First-principles data

| crystal | space group | case | method | result |
|---|---|---|---|---|
| Ti-Ta-Ru-Al compound TiTa₂Ru₅Al₂ | P4/mmm, no. 123 | - | r2SCAN | phonon-limited resistivity at 300 K 12.1 μΩ cm |
| KCsSe₆At₂ | R3, no. 146 | - | AK13 | electron effective mass 0.81 electron masses |
| zirconium titanium telluride ZrTiTe₄ | C2/m, no. 12 | -1.2% uniaxial strain along [100] | rVV10 | volume 29.5 Å³ per atom |
| Sc2Co3Ga | R-3m | - | HSE06 | density of states within about 0.2 eV of the Fermi level 0.458 states/eV per atom; shear modulus (Hill average) 52.95 GPa; Young's modulus (Hill average) 141.9 GPa; elastic constant C11 235.7 GPa; elastic constant C12 73.98 GPa; elastic constant C13 115.1 GPa |